B on Mg's site next to B on Mg's site in MgO (Fm-3m) (charge -1, spin 1/2, about C2v symmetry) was studied in PBEsol on HSE06 geometries, where its net spin on all the B atoms equals 0.60 electrons, its net spin on all the Mg atoms equals 0.06 electrons and its net spin on all the O atoms equals 0.34 electrons.

Ga migration by the vacancy mechanism in HfC (Fm-3m) (on Hf's site, paired with a vacancy of Hf) was studied in optB86b-vdW on r2SCAN geometries (remark: not checked against measurements; a lower resting form isn't counted; a lower path may be missing; activation energies built on it missed their lab check), where its migration barrier (in all three dimensions) equals 4.47 eV and its top of the highest hop in which the guest moves (above the lowest guest-vacancy pair) equals 2.13 eV.

Within r2SCAN with HSE06 band edges, the point defect Pd_Mg in MgAl2O4 spinel (with the pure elements as reservoirs) (remark: not checked against measurements) is found to have a formation energy with Fermi level in mid gap of 7.45 eV and a most stable charge with Fermi level in mid gap of 0.00 e.

Within PBE0-D3(BJ)//ωB97X-D3(BJ), the gas-phase ligand exchange Pt(CH3)3Cp + AlCl3 → Pt(CH3)3Cl + AlCpCl2 (remark: not checked against measurements) is found to have a transition-state enthalpy at 298 K (relative to the separated reactants, singlet path, step 1 of 2) of -22.1 kJ/mol.

the reaction MoH(Cp)* → Mo(Cp)* + H* on Mo/Si-terminated tetragonal MoSi2(110) was studied in harmonic transition-state theory on rev-vdW-DF2 (remark: this method missed its lab check on barriers), where its log10 of the forward rate constant in s⁻¹ (200 °C) equals 5.9, its log10 of the forward rate constant in s⁻¹ (300 °C) equals 7.5, its log10 of the forward rate constant in s⁻¹ (400 °C) equals 8.6 and its log10 of the backward rate constant in s⁻¹ (300 °C, per site at unit coverages) equals 13.1.

Within RPBE, B diffusion along the coincidence interface of Cu(111) with bcc Ta(110) (matched at 14:10 surface cells, rotated by 10.2°, Ta strained by 3.1% and -2.7%) (remark: the same calculation in r2SCAN missed its lab check; an idealized interface) is found to have a migration barrier of the interstitial B (along [-101]) of 1.29 eV and a migration barrier of the interstitial B (along [1-21]) of 1.29 eV.

Within HSE06 on r2SCAN geometries, an O atom (bonded to 1 In and 3 Zn; 3.39 Å from the defect) at an O vacancy (charge +2; the missing O was bonded to 2 In and 2 Zn; nearest metals In at 2.4 Å, In at 2.4 Å, Zn at 2.6 Å, Zn at 3.4 Å and Zn at 3.5 Å) in a-In–Ga–Zn–O with cation ratio In:Ga:Zn = 2:1:3 (remark: such values missed their lab check; a learned potential made the glass) is found to have a quadrupole coupling C_Q of ¹⁷O of 1.98 MHz.

The reaction H* + H* → H2(g) (recombinative desorption) at two neighbouring top atoms (In-H and In-H) on H/InN(0001) (H on three top atoms in four, 1.30 nm² cell) was studied in r2SCAN+rVV10, where its zero-point correction to the activation barrier equals -0.06 eV and its zero-point correction to the reaction energy (to the separated products) equals -0.07 eV.

Within LAK ΔSCF on r2SCAN geometries, an In atom (neighbours O at 2.05, 2.07, 2.13, 2.16 and 2.17 Å; nearest metal Ga at 3.07 Å) in a-In–Ga–Zn–O with cation ratio In:Ga:Zn = 1:3:6 (defect-free, quenched sample 8) (remark: not checked against measurements; a learned potential made the glass) is found to have a core-level In 3d binding-energy shift (relative to its element's mean in the defect-free film) of -0.31 eV.

Within RPBE//r2SCAN+rVV10, the removal of one surface atom as LaF3(g) on rearranged form of fluorinated hexagonal La2O3(0001), with F, after replacing 3.3 O per nm² by 2 F each (1.20 nm² cell) (remark: not checked against measurements; a rebuilt layer, which a real surface needn't reach; an upper bound; the slab may be too thin) is found to have a removal energy (at the easiest site found, with any ligands taken from the surface) of 2.07 eV.

Interstitial He in Ta2N (P-31m) (most stable site, He next to 3 Ta and 3 N) was studied in r²SCAN, where its shortest He-Ta distance equals 1.94 Å, its shortest He-N distance equals 2.21 Å and its distance of He from the nearest ideal Ta site equals 1.74 Å.

The C_P–Si_In complex in indium phosphide InP (charge 0) was studied in r²SCAN (remark: such values missed their lab check, which had only other elements; one k-point can split like atoms by about 0.3 eV), where its initial-state In 3d binding-energy shift from the perfect crystal (mean over 3 atoms 2.8 Å from the defect's centre) equals 0.08 eV, its initial-state P 2p binding-energy shift from the perfect crystal (mean over 3 atoms 2.9 Å from the defect's centre) equals 0.34 eV, its initial-state In 3d binding-energy shift from the perfect crystal (mean over 4 atoms 4.3 Å from the defect's centre) equals 0.07 eV, its initial-state P 2p binding-energy shift from the perfect crystal (mean over 4 atoms 4.3 Å from the defect's centre) equals -0.08 eV, its initial-state In 3d binding-energy shift from the perfect crystal (mean over 3 atoms 5.1 Å from the defect's centre) equals 0.21 eV and its initial-state In 3d binding-energy shift from the perfect crystal (mean over 2 atoms 6.0 Å from the defect's centre) equals -0.10 eV.

The band of the Si-H stretch of SiH bonded to two Ge and Si (one mode per cell) at the reacting site after the step SiH2* → SiH* + H* (bridging neighbouring atoms of two dimers in one row (Ge and Ge)) on otherwise clean Si(001)-(2×1) surface (2.4 nm² cell) was studied in GGA-PBEsol (remark: the product may have lower forms), where its harmonic wavenumber equals 1973 cm-1.

the aqueous oxidation of the Ga-P bond of Ga(OH)2(H2O)-PH2 (a cluster model of GaP) by H2O2 (4 further explicit waters, etchant at 1 mol/L, multistep oxidation) was studied in ωB97M-V/C-PCM//B3LYP-D4 (remark: this method missed its lab check; includes the metal's uptake of water; the metal may hold too few waters), where its Gibbs energy of the reactant complex relative to the separated reactants (25 °C) equals -16.8 kJ/mol, its Gibbs energy of the first transition state relative to the separated reactants (Ga-O forms and 2 H transfers, 25 °C) equals 23.6 kJ/mol, its Gibbs energy of the first intermediate relative to the separated reactants (with the bond whole and a new group other than water on the metal, 25 °C) equals -9.3 kJ/mol, its Gibbs energy of the second transition state relative to the separated reactants (2 H transfers, 25 °C) equals 60.2 kJ/mol, its Gibbs energy of the second intermediate relative to the separated reactants (with the bond whole and a new group other than water on the metal, 25 °C) equals -0.3 kJ/mol and its Gibbs energy of the product complex relative to the separated reactants (25 °C) equals -358.5 kJ/mol.

Al(CH3)3 on Al/Cu-terminated η2-CuAl(001) (axis setting b < c < a) was studied in r2SCAN+rVV10//rev-vdW-DF2 (remark: the same calculation in rev-vdW-DF2 missed its lab check on binding energies), where its harmonic free energy of adsorption at 10 Pa (200 °C) equals -0.10 eV, its harmonic free energy of adsorption at 10 Pa (300 °C) equals 0.19 eV and its harmonic free energy of adsorption at 10 Pa (400 °C) equals 0.47 eV.

N on O's site with added H near the interface of amorphous Al2O3 on amorphous InGaZnO4 (0.6 Å into the amorphous InGaZnO4 from interface 2) was studied in HSE (remark: one site in one model; not checked against measurements), where its binding energy (positive if bound) relative to a free H atom (charge 0 before and after) equals 4.51 eV and its binding energy (positive if bound) relative to a free H atom (Fermi level at the CBM of amorphous InGaZnO4) equals 4.15 eV.

Within binary-encounter-Bethe (BEB) theory on G0W0 levels//ωB97X-D3(BJ), gaseous Al2Cl6 (name: aluminium trichloride dimer) (remark: not checked against measurements) is found to have an electron energy at the peak of the ionization cross section of 68 eV.

Within rev-vdW-DF2//r2SCAN+rVV10, SiH2(NHtBu)2 adsorbed on bare rutile TiO2(110) (coverage 0.65 per nm², reacted: its Si on 1 O, rearranged, and in the adsorbate 1 Si-H bond opened and 1 N-H bond formed) (remark: not checked against measurements; electrons probably enter the slab's conduction band, so it's sensitive to the cell and method; depends on the slab's thickness; other products may be lower) is found to have a reactive adsorption energy from the gas (negative if exothermic) of -2.47 eV.

(Ca, Ti)-codoped w-GaN with Ca on 8.33% and Ti on 8.33% of cation sites ((0001) film at 0% biaxial strain, one quasi-random Ga40Ca4Ti4N48 cell) was studied in GGA-PBEsol (remark: not checked against measurements), where its lattice constant a equals 3.242 Å and its lattice constant c equals 5.210 Å.

Within LAK on r2SCAN geometries, a Zn atom (bonded to 4 O; 2.52 Å from the defect) at an O vacancy (charge +2; the missing O was bonded to 1 In and 3 Zn; nearest metals Zn at 2.4 Å, In at 2.4 Å, Zn at 2.5 Å, Zn at 2.7 Å and Zn at 2.9 Å) in amorphous indium zinc oxide with an atomic In:Zn ratio of 1:3 (remark: such values missed their lab check; a learned potential made the glass) is found to have a quadrupole coupling C_Q of ⁶⁷Zn of 26.7 MHz.

Within r²SCAN, intermetallic CuBe (Pm-3m, #221) (in shear on (112) along [-1-11], other stresses relaxed) (remark: the structure may change to another form before the highest stress) is found to have a distance between the Cu-Cu neighbours that the load stretches most (at 24.5% shear strain) of 3.116 Å, a distance between the Cu-Cu neighbours that the load stretches most (at 26.2% shear strain) of 3.147 Å, a distance between the Cu-Cu neighbours that the load stretches most (at 28% shear strain) of 3.176 Å, a distance between the Cu-Cu neighbours that the load stretches most (at 28.6% shear strain) of 3.186 Å, a distance between the Cu-Cu neighbours that the load stretches most (at 29.2% shear strain) of 3.196 Å and a distance between the Cu-Cu neighbours that the load stretches most (at 30.3% shear strain) of 3.214 Å.

Within DD-PBE0 on HSE06 geometries, the F_O–F_O complex in C-type Y2O3 (charge -1, spin 1/2, about C1 symmetry, nucleus: F with 4 Y at 2.33 to 2.42 Å, 1 F at 2.49 Å and 4 O at 2.58 to 2.65 Å, part of the defect, 4.5 Å from the atom with the most spin) is found to have an isotropic ¹⁹F hyperfine coupling a of -0.01 MHz, an axial ¹⁹F hyperfine coupling b (A∥ = a + 2b) of 0.32 MHz and a net spin on the atom (in its Voronoi cell) of 0.000 electrons.

Within RPBE on r2SCAN geometries, the point defect Re_Al in intermetallic RhAl (Pm-3m, #221) (rich limits set by the pure elements or spontaneous vacancies, ignoring other compounds) (remark: not checked against measurements) is found to have a solution energy (Rh-rich, Re from bulk Re) of 2.17 eV and a solution energy (Al-rich, Re from bulk Re) of 3.76 eV.

The point defect As_Mg in magnesium zinc selenide MgZn3Se4 (P-43m, #215) (an ordered alloy) was studied in DD-RSH-CAM, where its distance from the As atom to its nearest neighbour, Zn (charge -1) equals 2.51 Å and its displacement of the As atom from the lattice site (charge -1) equals 0.81 Å.